Formula & Symmetry & Case & Theory & Result \\
\hline
CrFeAlSb & P21 & -1% uniaxial strain along [001] & PBE & total magnetic moment per atom 1.0 μB/atom \\
ZrTi3O8 & Cmmm & - & LDA & computed energy gap 2.0 eV \\
AlBa$_{3}$PO$_{7}$ & P6$_{3}$mc, No. 186 & - & PBEsol & electron effective mass m* 0.51 m0 \\
In$_{2}$ScYN$_{4}$ & P2/m, No. 10 & - & MACE-MPA-0 (machine-learned potential) & polycrystalline shear modulus in the Voigt-Reuss-Hill approximation 79.99 GPa; Young's modulus E in the Hill approximation 202.0 GPa; VRH Poisson's ratio 0.263; polycrystalline longitudinal elastic wave velocity v$_{l}$ 6.110 km s⁻¹; polycrystalline transverse sound velocity 3.466 km s⁻¹; Debye temperature Θ$_{D}$ from the average sound velocity 487.0 K \\